| Crystal | Case | Method | on-site force constant along the stiffest axis (all other atoms fixed) [eV/Å²] | Middle eigenvalue of the on-site force-constant matrix with all other atoms held fixed [eV/Å²] | Self-force constant along the softest principal axis with the rest of the lattice frozen [eV/Å²] |
|---|---|---|---|---|---|
| low quartz (SiO₂) | oxygen self-interstitial complexed with the oxygen self-interstitial (Oᵢ–Oᵢ), charge +1, C1 but nearly C2 symmetry, atom: one of the defect's two O, with 1 O as neighbours | r²SCAN | 86.6 | 9.77 | 2.78 |